First-principles data

rev-vdW-DF2 predicts that Cl* on Si-terminated tetragonal WSi2(112) pre-covered with 8.0 Cl nm⁻² (periodic surface cell of 1.24 square nanometres) (remark: the surface itself rearranges; the layer rearranges into a lower form than its reference; the layer has a lower arrangement that the search missed; may include a further rebuilding of the surface) has a shortest bond from adsorbate Cl to surface Si of 2.09 Å.